Calculated properties

HSE06 predicts that cobalt in an interstitial position in lead zirconate titanate 50/50 (space group #160) (using elemental reference phases for the atomic chemical potentials) (remark: a lower state may be missing; an unsure finite-size correction; a hybrid suits this metal reservoir poorly; not checked against measurements) has a defect formation energy at the valence band maximum (q = +5) of -5.50 eV.